Simulation summary

Task: estimate the LDA on r²SCAN+rVV10 geometries result for a shorted capacitor of polar (Pca21) HfO2 (001) between Ti-ended TiN(111) electrodes (8 cation planes thick, rock-salt TiN strained to fit the film, abrupt single-domain model, polarization counted from cubic fluorite, with 1/2 F added for each outermost cation at its top interface) (remark: not checked against measurements).
Answer: difference between the polarities in the two interfaces' mean electron barrier (polarized up minus down) -0.33 eV and energy difference between the polarities (polarized up minus down) -0.23 J/m²

Q: What does LDA on r²SCAN+rVV10 geometries give for a shorted capacitor of polar (Pca21) Hf0.5Zr0.5O2 (001) between O-ended RuO2(100) electrodes (8 cation planes thick, ordered alloy, rutile RuO2 strained to fit the film, abrupt single-domain model, polarization counted from cubic fluorite, with 1/2 O removed and 1/2 F added for each outermost cation at its top interface) (remark: not checked against measurements; an electrode reconstructed; sensitive to spin)?
A: The difference between the polarities in the two interfaces' mean electron barrier (polarized up minus down) is 0.32 eV.

Task: estimate the RPBE on r²SCAN+rVV10 geometries result for a (001)-oriented ferroelectric PbZr0.5Ti0.5O3 film (P4mm) sandwiched between short-circuited TiC(001) electrodes (16 cation planes thick, ending in (Zr,Ti)O2 below and PbO above, ordered alloy, rock-salt TiC strained to fit the film, abrupt single-domain model) (remark: not checked against measurements; the electrode is strained by up to 7.7%; carriers spilled into the film in r2SCAN+rVV10, so barriers and fields reflect a pinned band edge, not the interface).
Answer: difference between the polarities in the two interfaces' mean electron barrier (polarized up minus down) -0.32 eV

Task: estimate the r²SCAN+rVV10 result for the Mo/o-ZrO2/Mo stack in short circuit ((001)-oriented Pca2_1 film, (110)-oriented metal) (8 cation planes thick, bcc Mo strained to fit the film, abrupt single-domain model, polarization counted from cubic fluorite, with 1 O added for each outermost cation at its top interface) (remark: not checked against measurements).
Answer: difference between the polarities in the two interfaces' mean electron barrier (polarized up minus down) -0.14 eV and voltage on the top electrode that makes both polarities equally stable (to first order) 0.33 V